First-principles data

We ran HSE06 ΔSCF on r2SCAN+rVV10 geometries on a surface Hf atom (bonded to 6 O, and to O of the adsorbate; 1.6 Å below the adsorbate-free surface's top heavy atom) beside intact adsorbed O3 on hydroxylated monoclinic HfO₂(-111) surface (2.3 terminal OH/nm², 2.3 bridging OH/nm²) (adsorbed at an areal density of 0.76/nm²) (remark: its lab check passed, but had no case like this; less sure for a transition metal in a compound) and found that its ΔE_B(Hf 4f7/2) relative to the substrate line is 0.48 eV.